Ca₅Ga₅Sn (P6̄m2, hexagonal) by r2SCAN → width of hyperbolic range 0.00 eV, mean interband ε2 from 800 to 2500 nm 29
La₂Au₃Ga₄Ge (P4̄m2, tetragonal) by r2SCAN → width of hyperbolic range 0.00 eV, mean interband ε2 from 800 to 2500 nm 37